Computed values

compound, space group, system, theory, result
RaPbTeO6, P312, -, PET-MAD-S 1.6 (machine-learned potential), lowest zone-center optical phonon frequency (negative if imaginary) 77.98 cm⁻¹
paramontroseite vanadium(IV) oxide, -, "(010) biaxial strain, ε = +2.4%", HSE12s, total magnetic moment per atom 0.3 μB/atom
SnSi3, P-4m2, at p = 0.5 GPa, WC, volume 23 A^3/atom
SrAl2Te4, I422, -2.25% biaxial strain in the (001) plane, rVV10, E_strained − E_unstrained 5.953 meV/atom; average in-plane stress (tensile positive) -1.301 GPa